Simulation summary

Crystal	System	Functional	Remark	Result
non-crystalline In-Ga oxide of metal composition In:Ga = 1:2	Ga atom (neighbours O at 1.86, 1.88, 1.89 and 2.05 Å; H at 1.70 Å; nearest metal Ga at 2.78 Å; 1.7 Å from the defect) at an O vacancy holding one H (charge +1; as H on metal; the missing O was bonded to 1 In and 3 Ga; nearest metals Ga at 1.9 Å, Ga at 1.9 Å, Ga at 2.2 Å, In at 2.3 Å and Ga at 3.4 Å)	HSE06 ΔSCF on r2SCAN geometries	not checked against measurements; a learned potential made the glass; without the cell's charged background, about 0.2 eV higher per unit of positive charge	core-level Ga 2p binding-energy shift (relative to its element's mean in the defect-free film) 0.00 eV
non-crystalline Ga-Zn oxide of metal composition Ga:Zn = 1:1	Ga atom (neighbours O at 1.81, 1.82 and 1.88 Å; H at 1.66 Å; nearest metal Zn at 2.93 Å; 1.66 Å from the defect) at an O vacancy holding two H (charge +2; as one H on metal and a hydroxyl; the missing O was bonded to 2 Ga and 1 Zn; nearest metals Zn at 1.7 Å, Ga at 1.8 Å, Ga at 3.0 Å, Ga at 3.1 Å and Ga at 3.6 Å)	HSE06 ΔSCF on r2SCAN geometries	not checked against measurements; a learned potential made the glass; includes a lasting rearrangement of the glass; without the cell's charged background, about 0.2 eV higher per unit of positive charge	core-level Ga 2p binding-energy shift (relative to its element's mean in the defect-free film) 0.48 eV
Al$_{2}$O$_{3}$ on (0001) GaN	Ga atom (bonded to 3 N at 1.91 to 1.93 Å and 1 F at 1.91 Å; bonded to the added F; 1.1 Å into the GaN from the interface at the Ga face (0001) of GaN) at an O vacancy with added 2 F (charge 0; 0.7 Å into the amorphous Al2O3 from the interface at the Ga face (0001) of GaN) in a stack	PBEsol ΔSCF on HSE06 geometries	atoms' shifts narrowly missed their lab check; one small model of the interface; the glass has partly ordered	core-level Ga 2p binding-energy shift (relative to the same atom without the defect) 0.44 eV; initial-state part of the Ga 2p shift (relative to the same atom without the defect) 0.35 eV; final-state (screening) part of the Ga 2p shift (relative to the same atom without the defect) 0.09 eV
amorphous Al$_{2}$O$_{3}$ film on amorphous In$_{3}$GaZn$_{2}$O$_{8}$	Ga atom (bonded to 5 O at 1.85 to 2.14 Å; 3.0 Å from the defect's centre; 6.2 Å into the amorphous In3GaZn2O8 from the interface) at an O vacancy (charge +2; 6.8 Å into the amorphous In3GaZn2O8 from the interface) in a stack	HSE06 ΔSCF	atoms' shifts narrowly missed their lab check; one small model of the interface; includes a wider rearrangement of the stack; an unsure alignment	core-level Ga 2p binding-energy shift (relative to the mean line inside the amorphous In3GaZn2O8 without the defect) 0.22 eV
amorphous Ga-Zn oxide (Ga:Zn = 5:1)	Ga atom (neighbours O at 1.81, 1.85, 1.85 and 1.94 Å; nearest metal Ga at 2.83 Å; 2.6 Å from the defect) at interstitial H (charge +1; as a hydroxyl; nearest metals Ga at 2.5 Å, Ga at 2.6 Å, Ga at 3.1 Å, Ga at 3.4 Å and Ga at 3.5 Å)	r2SCAN ΔSCF	not checked against measurements; a learned potential made the glass; without the cell's charged background, about 0.2 eV higher per unit of positive charge	core-level Ga 2p binding-energy shift (relative to its element's mean in the defect-free film) 0.52 eV
amorphous In-Ga-Zn oxide (In:Ga:Zn = 1:1:2)	Ga atom (neighbours O at 1.81, 1.84 and 1.85 Å; H at 1.69 Å; nearest metal Zn at 2.87 Å; 1.69 Å from the defect) at an O vacancy with one H 3.4 Å away (charge -1; as H on metal; the missing O was bonded to 1 Ga and 3 Zn; the metals nearest to the vacant site are Zn at 1.5 Å, Ga at 1.6 Å, Zn at 2.8 Å, Zn at 3.3 Å and Zn at 3.4 Å)	r2SCAN ΔSCF	not checked against measurements; a learned potential made the glass; metals trap two of the electrons, and in HSE06 such forms are almost never as stable as charge +1; without the cell's charged background, about 0.2 eV higher per unit of positive charge	core-level Ga 2p binding-energy shift (relative to its element's mean in the defect-free film) 0.37 eV
non-crystalline In-Ga oxide of metal composition In:Ga = 1:5	Ga atom (with a share of the trapped electrons; neighbours O at 1.88, 1.88 and 1.93 Å; nearest metal Ga at 2.47 Å; 1.5 Å from the defect) at an O vacancy with one H 2.8 Å away (charge -1; as H on metal; the missing O was bonded to 3 Ga; the metals nearest to the vacant site are Ga at 1.5 Å, Ga at 1.7 Å, Ga at 2.2 Å, Ga at 3.2 Å and Ga at 3.3 Å)	HSE06 ΔSCF on r2SCAN geometries	not checked against measurements; a learned potential made the glass; metals trap two of the electrons, and in HSE06 such forms are almost never as stable as charge +1; without the cell's charged background, about 0.2 eV higher per unit of positive charge	core-level Ga 2p binding-energy shift (relative to its element's mean in the defect-free film) -0.56 eV
3C-GaP	$\mathrm{N_{P}}$-$\mathrm{V_{P}}$ associate, charge +1, atom: Ga with 1 N at 1.96 Å and 2 P at 2.34 Å, 2.0 Å from the defect	PBEsol ΔSCF on r2SCAN geometries	such values missed their lab check, which had only other elements; one k-point can split like atoms by about 0.3 eV	core-level Ga 2p binding-energy shift (relative to the perfect crystal) 0.98 eV
amorphous oxide with a metal composition of In:Ga:Zn = 1:3:2	Ga atom (neighbours O at 1.86, 1.87 and 1.89 Å; H at 1.60 Å; nearest metal Zn at 2.92 Å; 1.6 Å from the defect) at an O vacancy holding one H (charge -1; as H on metal; the missing O was bonded to 2 Ga and 2 Zn; nearest metals Ga at 1.8 Å, Zn at 2.2 Å, Ga at 2.4 Å, Zn at 3.3 Å and Ga at 3.6 Å)	HSE06 ΔSCF on r2SCAN geometries	not checked against measurements; a learned potential made the glass; metals trap two of the electrons, and in HSE06 such forms are almost never as stable as charge +1; without the cell's charged background, about 0.2 eV higher per unit of positive charge	core-level Ga 2p binding-energy shift (relative to its element's mean in the defect-free film) 0.19 eV
diamond cubic Si	$\mathrm{Ga_{Si}}$-$\mathrm{Ni_{i}}$ associate, charge -1, atom: Ga with 4 Si at 2.39 Å and 1 Ni at 3.06 Å, part of the defect	PBEsol ΔSCF on r2SCAN geometries	such values missed their lab check, which had only other elements; one k-point can split like atoms by about 0.3 eV	core-level Ga 2p binding-energy shift (relative to Ga on Si's site at charge -1) 0.06 eV
SiO$_{2}$ on the polar planes of Al$_{0.25}$Ga$_{0.75}$N	Ga atom (bonded to 3 N at 1.92 to 2.01 Å and 1 O at 2.06 Å; 1.6 Å from the defect's centre; 0.7 Å into the Al0.25Ga0.75N from the interface at the metal face (0001) of Al0.25Ga0.75N) at a Ga dangling bond (backed by three N) with added F (charge 0; at the interface at the metal face (0001) of Al0.25Ga0.75N) in a stack	HSE06 ΔSCF	atoms' shifts narrowly missed their lab check; one small model of the interface; the passivant doesn't stay bonded at the defect; the defect has rebonded away from its first site	core-level Ga 2p binding-energy shift (relative to the same atom without the defect) 1.05 eV
amorphous Al$_{2}$O$_{3}$ film on amorphous InGaZn$_{4}$O$_{7}$	Ga atom (bonded to 4 O at 1.82 to 1.90 Å; 3.2 Å from the defect's centre; 3.5 Å into the amorphous InGaZn4O7 from the interface) at an O vacancy with added N (charge +2; spin moment 1 μB; 0.6 Å into the amorphous InGaZn4O7 from the interface) in a stack	PBEsol ΔSCF on HSE06 geometries	atoms' shifts narrowly missed their lab check; one small model of the interface; the mean of any spin-split line; includes a wider rearrangement of the stack	core-level Ga 2p binding-energy shift (relative to the mean line inside the amorphous InGaZn4O7 without the defect) 0.42 eV